{"formula": "C₁₀H₁₄B₂Cl₄N₂O₄Pd", "sg": "P1̄", "xc": "r²SCAN+rVV10", "N-site V_zz [×10²¹ V/m²]": 1.62, "asymmetry parameter of the electric field gradient at N": 0.63, "magnitude of the N quadrupole coupling constant [MHz]": 0.798, "highest-frequency N NQR line [MHz]": 0.724, "B-site V_zz [×10²¹ V/m²]": 2.96, "asymmetry parameter of the electric field gradient at B": 0.20}
{"formula": "Ti₂NbIn", "sg": "Cmcm", "xc": "DFT (r2SCAN)", "plasma frequency [eV]": 2.76, "RMS Fermi velocity [×10⁵ m/s]": 2.33, "ρλ [×10⁻¹⁶ Ω m²]": 16.7, "minimum unscreened plasma frequency [eV]": 2.56, "ħω_p (max) [eV]": 2.96, "ρ × λ (best axis) [×10⁻¹⁶ Ω m²]": 14.2}
{"formula": "LaCrTe₃", "sg": "Pnma", "xc": "r²SCAN+rVV10", "ΔH_f [eV per atom]": -1.18}
{"formula": "KBa₂ReO₆", "sg": "P2₁/c", "xc": "hybrid DFT (HSE06)", "calculated minimum vertical gap between the valence and conduction bands [eV]": 3.60, "calculated band gap in the presence of spin-orbit coupling [eV]": 3.45, "calculated smallest direct gap including spin–orbit coupling (SOC) [eV]": 3.54}
{"formula": "Zr₂TiAuN", "sg": "P4/mmm", "xc": "DFT (r2SCAN)", "V/N [Å3/atom]": 16.4}
{"formula": "Y₂Ni₂O₇", "sg": "Fd3̄m", "xc": "hybrid DFT (HSE06)", "calculated energy band gap [eV]": 1.82}
{"formula": "C₆H₆AgN₃O₄", "sg": "P2₁/c", "xc": "r²SCAN+rVV10", "effective mass of electrons at an angle of 9° to [101̄] [m0]": 2.5, "effective mass of electrons at an angle of 16° to [101] [m0]": 2.8, "conduction-band effective mass along b [m0]": 3.5}
{"formula": "C₉H₉BN₆O₃", "sg": "P6₃/m", "xc": "r²SCAN+rVV10", "average Bader charge of C [e]": 0.80, "average Bader charge of H [e]": 0.30, "average Bader charge of B [e]": 2.41, "average Bader charge of O [e]": -1.47, "average Bader charge of N [e]": -1.32}
{"formula": "Ti₃RhAl₂N", "sg": "Fd3̄m", "xc": "DFT (r2SCAN)", "electron occupation of the 3d subshell per titanium atom": 2.8, "occupied Ti 3d band center relative to the Fermi level [eV]": -1.95, "electron occupation of the 4d subshell per rhodium atom": 8.4, "occupied Rh 4d band center relative to the Fermi level [eV]": -3.24, "electron occupation of the 3p subshell per aluminum atom": 2.4, "occupied Al 3p band center relative to the Fermi level [eV]": -3.13}
{"formula": "Zr₆MnAl₂", "sg": "P6̄2m", "xc": "DFT (r2SCAN)", "normalized volume derivative of the magnetic moment, (V/M)(dM/dV)": 3.96, "B [GPa]": 87.1}
{"formula": "Rb₂Ag₂F₇", "sg": "P1̄", "xc": "DFT (r2SCAN)", "effective mass of electrons at an angle of 19° to [011̄] [m0]": 7.0, "electron effective mass at 20° from the normal to the bc plane [m0]": 13}
{"formula": "Na₃NiGa₂O₆", "sg": "C2/m", "xc": "r²SCAN+U", "net magnetic moment μ [Bohr magnetons per atom]": 0.00}
{"formula": "PbY2Si2S8", "sg": "Cc", "xc": "DFT (r2SCAN)", "average Bader charge of Pb [e]": 1.18, "average Bader charge of Y [e]": 2.07, "average Bader charge of Si [e]": 2.72, "average Bader charge of S [e]": -1.35}
{"formula": "Ba₃SrIn", "sg": "C2/m", "xc": "DFT (r2SCAN)", "average Bader charge of Ba [e]": 0.73, "average Bader charge of Sr [e]": -0.30, "average Bader charge of In [e]": -1.88}
{"formula": "LiTl₃Zr₂Se₆", "sg": "C2/m", "xc": "r²SCAN+rVV10", "E above hull [meV per atom]": 2, "cohesive energy per atom [eV per atom]": 4.24, "density [g/cc]": 6.88, "formation energy E_f calculated with spin–orbit coupling (SOC) [eV per atom]": -1.136}
{"formula": "Sr3Rh2Bi4", "sg": "C2/m", "xc": "r²SCAN+rVV10", "electron occupation of the 4d subshell per rhodium atom": 8.6, "occupied Rh 4d band center relative to the Fermi level [eV]": -2.21, "electron occupation of the 6s subshell per bismuth atom": 1.8, "occupied Bi 6s band center relative to the Fermi level [eV]": -11.14, "electron occupation of the 6p subshell per bismuth atom": 3.9, "occupied Bi 6p band center relative to the Fermi level [eV]": -2.75}
{"formula": "Ba6TeSe3S2", "sg": "C2/m", "xc": "r²SCAN+rVV10", "electron occupation of the 4p subshell per selenium atom": 5.5, "selenium 4p band centre (filled states only, valence band top at zero) [eV]": -1.04, "electron occupation of the 3p subshell per sulfur atom": 5.5, "sulfur 3p band centre (filled states only, valence band top at zero) [eV]": -1.18}
{"formula": "Y₃RhAu₂In₃", "sg": "P6̄2m", "xc": "DFT (r2SCAN)", "ΔH_f [eV per atom]": -0.88}
{"formula": "Ba₂GaN", "sg": "Pnma", "xc": "r²SCAN+rVV10", "plasma frequency [eV]": 1.53, "RMS Fermi velocity [×10⁵ m/s]": 2.65, "ρλ [×10⁻¹⁶ Ω m²]": 59.9, "minimum unscreened plasma frequency [eV]": 1.30, "ħω_p (max) [eV]": 1.89, "ρ × λ (best axis) [×10⁻¹⁶ Ω m²]": 41.6}
{"formula": "Sr₂Pt₃Al₉", "sg": "Cmcm", "xc": "DFT (r2SCAN)", "ΔH_f [eV per atom]": -0.81}
{"formula": "TiMnAl₂", "sg": "Cmcm", "xc": "DFT (r2SCAN)", "reflectivity for light of wavelength 450 nm [%]": 51, "reflectivity for light of wavelength 550 nm [%]": 53, "reflectivity for light of wavelength 633 nm [%]": 54, "reflectivity for light of wavelength 650 nm [%]": 54}
{"formula": "La5AgAu4", "sg": "P4/mmm", "xc": "DFT (r2SCAN)", "5d-projected local density of states at the Fermi level per eV per lanthanum atom": 1.01, "4f-projected local density of states at the Fermi level per eV per lanthanum atom": 0.13, "4d-projected local density of states at the Fermi level per eV per silver atom": 0.065, "5d-projected local density of states at the Fermi level per eV per gold atom": 0.092}
{"formula": "FeV₅O₁₂", "sg": "P1", "xc": "r²SCAN+U", "V/N [Å3/atom]": 13.5}
{"formula": "La₂Mn₃FeSi₄", "sg": "P4̄m2", "xc": "DFT (r2SCAN)", "bulk modulus B [GPa]": 92}
{"formula": "BaIrGa₃", "sg": "Imma", "xc": "DFT (r2SCAN)", "ΔH_f [eV per atom]": -0.59}
{"formula": "KSr₂NpCl₈", "sg": "Pmmm", "xc": "r²SCAN+rVV10", "site-resolved magnetic moment (Np) [Bohr magnetons]": 3.74}
{"formula": "SbSe2", "sg": "C2/m", "xc": "r²SCAN+rVV10", "electron occupation of the 5s subshell per antimony atom": 1.9, "antimony 5s band centre (filled states only, valence band top at zero) [eV]": -8.37, "electron occupation of the 5p subshell per antimony atom": 2.5, "electron occupation of the 4p subshell per selenium atom": 4.3, "selenium 4p band centre (filled states only, valence band top at zero) [eV]": -2.74}
{"formula": "Pd₂Pt₆B", "sg": "Fm3̄m", "xc": "DFT (r2SCAN)", "Fermi-level DOS including spin-orbit effects [per eV per atom]": 1.11}
{"formula": "RbKNaCl3", "sg": "P21/m", "xc": "r²SCAN+rVV10", "magnitude of the K quadrupole coupling constant [MHz]": 1.21, "highest-frequency K NQR line [MHz]": 0.612, "Na-site V_zz [×10²¹ V/m²]": 0.45, "asymmetry parameter of the electric field gradient at Na": 0.56, "magnitude of the Na quadrupole coupling constant [MHz]": 1.13, "highest-frequency Na NQR line [MHz]": 0.595}
{"formula": "NiAu₃As₈", "sg": "R3̄", "xc": "DFT (r2SCAN)", "calculated energy band gap [eV]": 0.00}
{"formula": "CaMnIn₅", "sg": "P4/mmm", "xc": "DFT (r2SCAN)", "magnitude of the Mn quadrupole coupling constant [MHz]": 8.19, "highest-frequency Mn NQR line [MHz]": 2.46}
{"formula": "UPt2", "sg": "Cmcm", "xc": "DFT (r2SCAN)", "net magnetic moment μ [Bohr magnetons per atom]": 0.00}